Formula, Symmetry, System, Functional, Remark, Result
cubic CoSi, P213, "B randomly substituted for Si, 6.2 per 100 lattice sites, or 12% of the Si sites, begun with parallel moments", PBEsol, -, Fermi-level DOS per atom 0.58 states/(eV atom)
cubic AlRu, Pm-3m, "Sb randomly substituted for Al, 25.0 per 100 lattice sites, or 50% of the Al sites", PBEsol, -, smallest nearest-neighbour separation between aluminum atoms 2.89 Å; minimum Al–Sb nearest-neighbor distance 2.97 Å; minimum Al–Ru nearest-neighbor distance 2.52 Å; smallest nearest-neighbour separation between antimony atoms 3.04 Å; minimum Sb–Ru nearest-neighbor distance 2.56 Å; smallest nearest-neighbour separation between ruthenium atoms 2.99 Å
"Si(100)-(2×1), with one H on each dimer atom", -, "reaction Si-H* + GaEt3 → Si-Et* + GaHEt2 (ligand's swap with surface hydrogen), 1.18 nm² cell", r2SCAN+rVV10, -, TS bond length of the new Si-C bond 2.51 Å; TS bond length of the new Ga-H bond 1.68 Å; saddle-point distance R(Si···H) of the bond broken in the reaction 1.69 Å; saddle-point distance R(Ga···C) of the bond broken in the reaction 2.15 Å
interstitial O in amorphous In-Ga-Zn-O with an In:Ga:Zn atomic ratio of 5:1:3, -, mean over sites, r2SCAN + transition-state theory, a learned potential made the glass; not checked against measurements; it may sooner change its charge at most sites; a lower hop is often missed, "decimal logarithm of the per-second rate at which the extra oxide ion moves on over the lowest barrier, charge -2, at 100 °C 1.3; decimal logarithm of the per-second rate at which the extra oxide ion moves on over the lowest barrier, charge -2, at 250 °C 4.8; decimal logarithm of the per-second rate at which the extra oxide ion moves on over the lowest barrier, charge -2, at 400 °C 6.8"